DFT results

When monoclinic LaFe2Br8 (space group Cm) is calculated with r2SCAN+U+rVV10, the electron density of states mass is 15 m_e, the effective density of conduction states at 300 K is 1.4e+21 per cm³, the distance to the next conduction band of its spin is 0.00 eV, the hole mass is 19 m_e, the hole density of states mass is 8.0 m_e and the effective density of valence states at 300 K is 5.7e+20 per cm³. We ran r2SCAN+rVV10 on C6H4Cu2N4S2 (space group P21/c) and found that its nearest neighbours (C–H) is 1.08 Å, its nearest neighbours (C–N) is 1.17 Å, its nearest neighbours (C–S) is 1.65 Å and its nearest neighbours (Cu–N) is 1.89 Å. When VNi6Ir (space group Amm2) is calculated with r2SCAN meta-GGA, the volume is 11.3 Å³ per atom. When tetragonal ZrNiP2 (space group P4/nmm) is calculated with HSE06 hybrid DFT, the computed band gap is 0.00 eV. We ran r2SCAN meta-GGA on tetragonal CuMg2InS4 (space group I-42m) and found that its energy above hull is 28 meV/atom, its cohesive energy is 3.82 eV/atom and its density is 3.36 g/cm³. When monoclinic Bi2Te2O7 (space group C2/m) is calculated with HSE06 hybrid DFT, the computed least direct gap is 4.16 eV, the computed band gap with spin-orbit coupling is 3.40 eV and the computed least direct gap with spin-orbit coupling is 3.88 eV. We ran r2SCAN+rVV10 on orthorhombic C10H7ClO (space group Pna21) and found that its mean Bader basin volume (C) is 10.3 Å³, its mean Bader basin volume (H) is 5.8 Å³, its mean Bader basin volume (O) is 15.9 Å³ and its mean Bader basin volume (Cl) is 31.0 Å³. When orthorhombic Hf3CBi2 (space group Immm) is calculated with r2SCAN+rVV10, the nearest neighbours (Hf–C) is 2.19 Å and the nearest neighbours (Hf–Bi) is 3.17 Å. When tetragonal La2Ir4CuSn3 (space group P-4m2) is calculated with r2SCAN meta-GGA, the width of hyperbolic range is 0.00 eV and the mean interband ε2 from 800 to 2500 nm is 33. We ran r2SCAN+U+rVV10 on monoclinic LiMn5I12 (space group C2/m) and found that its electrons per atom (filled shells, Mn 3d) is 5.2, its band centre from the Fermi level (filled shells, Mn 3d) is -3.96 eV, its electrons per atom (filled shells, I 5p) is 5.5 and its band centre from the Fermi level (filled shells, I 5p) is -1.95 eV. We ran r2SCAN+U shifted to the HSE06 gap on tetragonal PbCo2F8 (space group I-42m) and found that its refractive index at 589 nm (across c) is 1.81 and its refractive index at 589 nm (along c) is 1.85. We ran r2SCAN+U on monoclinic BaCrF4 (space group C2/m) and found that its Curie temperature is 4.0 K, its mean field temperature is 7.5 K, its Curie Weiss temperature is 7.5 K, its magnon bandwidth is 1.9 meV, its spin wave stiffness is 1.6 meV Å² and its exchange stiffness is 0.02 pJ/m.